crystal; system; method; remark; band position (harmonic approximation) [1/cm]
α-quartz SiO₂(10-10) with a vicinal silanol density of 7.6 nm⁻²; band of the O-H stretch of weakly hydrogen-bonded OH bonded to Si (one mode per cell) at the reacting site before the step O-H* + SiMe3(NMe2) → O-SiMe3* + HNMe2, 1.3 nm² supercell; DFT (PBEsol); such values missed their lab check in r2SCAN+rVV10; 3408